| crystal | symmetry | system | theory | result |
|---|---|---|---|---|
| Hf$_{7}$TiSn$_{4}$ | C2/m | - | DFT-r2SCAN | density of states within about 0.4 eV of the Fermi level 0.596 states/eV per atom; energy of mixing from Ti2Sn and Hf2Sn in the P63/mmc structure 19.8 meV/atom |
| HfTi$_{3}$As$_{2}$P$_{2}$ | P3m1 | Se-for-P substitution (Se$_{P}$) (next to 6 Ti), 1 in every 8 substituted | vdW-DF-cx | density of states within about 0.4 eV of the Fermi level 0.386 states/eV per atom |
| Zr$_{2}$Ti$_{3}$C$_{5}$ | R-3m | neutral Zr-site vacancy (V$_{Zr}$), supercell of 40 atoms | DFT-PBEsol | density of states within about 0.4 eV of the Fermi level 0.279 states/eV per atom |
| TaNb3Ru12 | Im-3m | - | GAM | density of states within about 0.4 eV of the Fermi level 1.197 states/eV per atom; energy of mixing from NbRu3 and TaRu3 in the Pm-3m structure -0.094 meV/atom |